Computed values

* SrMgAg2In2 [P-3m1]: optB86b-vdW ΔHf -0.28 eV atom⁻¹
* BaLaCu2Bi2 [#164]: SevenNet-0 (machine-learned potential) ΔHf -0.63 eV atom⁻¹